Q: What does PET-OMAD-S (machine-learned potential) give for hexagonal Sc3Ca in P-6m2, #187?
A: The K0 is 39 GPa.